Simulation summary

According to HISS, threefold-coordinated Si atom bonded to two Si and one O, close to the interface of HfO₂/SiO₂ on Si(001) (0.5 Å into the Si from interface 4, the lower (001) face of Si against SiO2, total charge 0, reaction: Si-H → bare Si + H in a nearby bond) (remark: one path at one site in one model; the bonds that change differ from those named; the same calculation in HSE06 missed its lab check) has an activation barrier in the forward direction of 3.13 eV, a backward barrier of 1.07 eV and an EFS − EIS of 2.06 eV.
At the r2SCAN with a full core hole level, an O atom (of a hydroxyl; neighbours Zn at 2.08 Å (which has 4 O), Ga at 2.13 Å (5 O), In at 2.18 Å (5 O); H at 0.974 Å; 0.97 Å from the defect) at interstitial H (charge +1; as a hydroxyl; nearest metals Zn at 2.5 Å, Ga at 2.5 Å, In at 2.6 Å, In at 3.4 Å and In at 3.4 Å) in amorphous form of InGaZnO₄ (1 eV broadening, energies calibrated against the measured ZnO peak) (remark: such values missed their lab check; a learned potential made the glass) shows an oxygen K-edge XAS onset (0.25 Mb cross-section threshold) of 533.74 eV, an E_centroid (O K-edge XAS, 528–548 eV) of 539.31 eV, a 1st peak energy in O K-XANES (of 2 peaks) of 536.2 eV and an energy of the 2nd of 2 peaks in the O K-edge XANES of 539.2 eV.
At the PBEsol on HSE06 geometries level, Al on Ti's site in tetragonal SrTiO3 [I4/mcm] (charge 0, spin 1/2, about C1 symmetry, nucleus: Sr with 12 O at 2.65 to 2.86 Å, 2.79 Å from the atom with the most spin, mean of 2 alike) (remark: this charge is never the stable one; some of the distortion may be the host's own; the isotropic part lacks core polarization) shows an isotropic HFC of ⁸⁷Sr of 2.17 MHz and a ⁸⁷Sr anisotropic hyperfine coupling b (A∥ = a + 2b) of -0.11 MHz.
According to r2SCAN on r2SCAN+rVV10 geometries, a Zr atom (bonded to 4 Cl, and to 2 O of the surface) of intact adsorbed ZrCl4 on Si(100)-(2×1), with one OH and one H on each dimer, and every OH on the same side of the row (coverage 0.85 per nm²) (remark: less sure, as electrons probably drifted into a level that the hole pulls down) has a Bader charge of Zr with the core hole (hole charge included) of 2.32 e and an adsorbate's uptake of Bader electrons in response to core ionisation (overstates the charge transfer) of 0.33.
According to r2SCAN ΔSCF on r2SCAN+rVV10 geometries, a C atom (in C14H16Ru; bonded to 3 C and Ru; one of 2 alike) of reacted Ru(EtCp)2 (split into C14H16Ru (on Ru) and 2 × H (on Ru)) on bare Ru(0001) (coverage 0.99 per nm²) (remark: not checked against measurements; other products may be lower) has an initial-state part of the C 1s shift (relative to C bonded to 3 C and Ru in gaseous Ru(EtCp)2, after adding the adsorbate-free surface's work function) of 1.96 eV.
According to r2SCAN-D4//ωB97X-D3(BJ), the gas-phase reaction e + BFCl → BCl + F⁺ + 2e (remark: not checked against measurements) has a thermodynamic threshold (T = 0 K) of 23.30 eV.
According to transition-state theory on r2SCAN+rVV10, the reaction O-H* + Ru(tmm)(CO)3 → O-Ru(CO)3(tmm·H)* (Ru(tmm)(CO)3 = tricarbonyl(trimethylenemethane)ruthenium) at a full inhibitor layer of (dimethylamino)trimethylsilane (bound by SiMe3(NMe2) + H* → SiC3H9* + C2H7N; 2.8 per nm²) on amorphous SiO₂ surface with an OH density of 4.1 nm⁻² (A = 1.45 nm², P = 10 Pa) (remark: not checked against measurements; an unconfirmed saddle; one patch of a glass that a learned potential made; the slab has a lower form; with estimated vibrations) has an Arrhenius activation energy Ea with the adsorbed state as initial state, T = 250 °C of 2.79 eV, a lg(A/s⁻¹) for the forward reaction of the adsorbed reactant, T = 250 °C of 11.9, a common logarithm of the forward reaction rate coefficient (per second, from the adsorbed state) at 250 °C of -14.9, a log10 of the rate constant of the reverse reaction in s⁻¹ at 250 °C of 5.3 and a log10 of the forward turnover frequency in s⁻¹ at 250 °C, neglecting the reverse reaction of -24.3.
According to r2SCAN+rVV10, a Cl atom (bonded to Ge of the surface) of the adsorbed product of the step HfCl4 → HfCl3* + Cl* on bare Ge(100), with buckled dimers (p(2×2)) (coverage 0.78 per nm²) (remark: the product may have lower forms) has an adsorbate–surface Cl–Ge bond length of 2.20 Å and a height z (z = 0 at the top heavy atom of the adsorbate-free surface) of 1.5 Å.
At the r2SCAN+rVV10//rev-vdW-DF2 level, MoP [P-6m2] (remark: not checked against measurements) shows an enthalpy of formation at 298 K from solid Mo and black phosphorus (harmonic approximation) of -0.724 eV/atom.
At the DFT (PBEsol) level, rock-salt ZnO doped with 25 at.% Mg (cation basis) (no applied stress, one SQS realization with cell contents Zn₃₆Mg₁₂O₄₈) (remark: the same calculation in r2SCAN+rVV10 missed its lab check) shows an energy above the wurtzite phase of 110.2 meV per formula unit.
At the rev-vdW-DF2 level, H₂* → 2 H* on H-precovered Mo(321) (13.5 H/nm²) (surface cell area 1.11 nm²) shows a hydrogen–hydrogen distance in the transition structure (bond being broken) of 1.14 Å, an imaginary frequency of the transition state (magnitude, rigid slab) of 796 cm-1, a transition-state net Bader charge of the adsorbate of -0.35 e and a change in forward activation energy on including zero-point energy of -0.09 eV.
At the ωB97M-V//ωB97X-D3(BJ) level, gaseous FeH(CO)2 (name: dicarbonylhydridoiron) (remark: not checked against measurements; a ground state's spin is unsure; spin-contaminated) shows an electron affinity (vertical) of 1.04 eV.
At the r2SCAN+rVV10 level, Co_6 cluster on an h-BN monolayer (lowest in energy among the heaped or upright isomers) shows a minimum Co–Co distance within the cluster of 2.26 Å, a minimum distance to surface N atoms of 2.07 Å, a Σq_Bader over the cluster atoms of 0.40 e, a total Hirshfeld spin moment of the cluster of 12.3 μ_B and a cluster–support adhesion energy, E_adh (gas-phase cluster fixed in the adsorbed geometry as reference, positive for binding) of 1.26 eV.
According to HISS, an N vacancy near the SiO₂/Si₃N₄ interface (4.6 Å into the amorphous Si₃N₄ from interface 1, site bonded to 3 Si, EF at the VBM of amorphous Si₃N₄, vs. N₂ molecules) (remark: one site in one model; not checked against measurements) has a formation energy (q = 0) of 4.15 eV, a formation energy (q = -1) of 7.81 eV and a formation energy (q = -2) of 12.32 eV.
According to r2SCAN-D4/SMD//B3LYP-D4 with no outer waters, the binding of F⁻ to [TiF₂(H₂O)₄]²⁺ in aqueous solution to form [TiF₃(H₂O)₃]⁺ and H₂O (remark: the same calculation in ωB97M-V/SMD missed its lab check; the method's mean absolute error on like measurements is 8.8 log units) has a base-10 logarithm of the binding constant K at 25 °C of 32.8.
At the a collision-limit estimate on ωB97M(2)//PBE0-D3(BJ) level, the gas-phase reaction HfCl2(OH)2 → HfCl2(OH) + OH (remark: not checked against measurements) shows a common logarithm of an upper bound on the high-pressure-limit rate constant in s⁻¹ at 200 °C of -43.3, a common logarithm of an upper bound on the high-pressure-limit rate constant in s⁻¹ at 300 °C of -32.7 and a common logarithm of an upper bound on the high-pressure-limit rate constant in s⁻¹ at 400 °C of -25.3.